Simulation summary

crystal; space group; case; method; remark; result
Pb4SnTe5; I4/mmm; -; DFT-r2SCAN; -; hole mass (harmonic mean over directions) 0.133 m_e
Ga6Te4SeS; Cm; -; rVV10; -; hole mass (harmonic mean over directions) 0.317 m_e
Hg2Mg5CdTe8; #6; -; DFT-PBEsol; -; "hole mass (harmonic mean over directions) 0.174 m_e; energy of mixing from HgCd3Te4 and HgMg3Te4 in the R3m structure 1.126 meV/atom"
BaPbCl4; #123; -; DFT (LDA); -; hole mass (harmonic mean over directions) 1.537 m_e
ScInTe3; #36; -; DFT-r2SCAN; -; hole mass (harmonic mean over directions) 0.407 m_e
RbScGaF7; #38; -; DFT-r2SCAN; doubtful; hole mass (harmonic mean over directions) 8.239 m_e
BaCuO4; #2; -; DFT-PBEsol; doubtful; hole mass (harmonic mean over directions) 2.696 m_e
SrPb2Se3; #71; -; GLLB-SC; -; hole mass (harmonic mean over directions) 0.297 m_e
ZnGeWO6; #163; -; DFT-r2SCAN; doubtful; hole mass (harmonic mean over directions) 1.047 m_e
Be2SnSiAs4; #82; -; DFT-r2SCAN; -; "hole mass (harmonic mean over directions) 0.203 m_e; shear modulus (Hill average) 53.20 GPa; Young's modulus (Hill average) 129.2 GPa; elastic constant C11 128.0 GPa; elastic constant C12 49.92 GPa; elastic constant C13 48.61 GPa"
CaZrO3; R3c; -; WC; -; hole mass (harmonic mean over directions) 2.146 m_e
Cs3RbCa2H8; #38; -; DFT-PBEsol; -; "hole mass (harmonic mean over directions) 1.043 m_e; energy of mixing from Cs2CaH4 and Rb2CaH4 in the I4/mmm structure 2.110 meV/atom"
AgCrP2S6; P2/c; sheet, 1 layer; DFT-r2SCAN; "not the ground state; doubtful"; hole mass (harmonic mean over directions) 1.249 m_e
CsLiPbSe2; #12; -; DFT (LDA); -; hole mass (harmonic mean over directions) 1.541 m_e
Ag2ZnSiS4; #31; -; DFT-r2SCAN; -; hole mass (harmonic mean over directions) 1.031 m_e
tetragonal tungsten(VI) oxide; #129; -; DFT-PBEsol; doubtful; hole mass (harmonic mean over directions) 1.650 m_e